crystal	case	theory	remark	E<sub>seg</sub>,min (bulk interstitial reference in RuAl, negative = bound) [eV]
interstitial carbon at the Σ = 9 (221)[1-10] symmetrical tilt grain boundary in RuAl with the CsCl structure	Γ = 1/0.80 atoms/nm²	r²SCAN	not checked against measurements	-0.97
interstitial H at the coincidence interface of RuAl(110) with N-terminated TiN(111)	areal solute density 1/1.64 nm⁻², commensurate 13:21 surface cells, θ = 11.3°, ε(TiN) = 1.7%, -1.2%	r²SCAN	not checked against measurements; an idealized interface, with no sites tried inside the TiN	-0.26
interstitial B at the coincidence interface of RuAl(110) with Ta-terminated WC-type TaN(0001)	one solute atom per 1.51 nm², matched at 6:10 surface cells, rotated by 24.7°, TaN strained by 1.6% and -0.5%	PBEsol	not checked against measurements; an idealized interface, with no sites tried inside the TaN	-0.84
interstitial F at the metastable form of the coincidence interface of RuAl(110) with O-terminated α-quartz SiO2(0001)	areal solute density 1/1.26 nm⁻², commensurate 10:6 surface cells, θ = 0°, ε(SiO<sub>2</sub>) = 1.1%, -1%	r²SCAN	not checked against measurements; an idealized interface, with no sites tried inside the SiO2; the partner has distorted; the clean interface may be only metastable; may not be fully relaxed; the host has moments that may be an artifact; the interface was relaxed in a higher electronic state	-5.26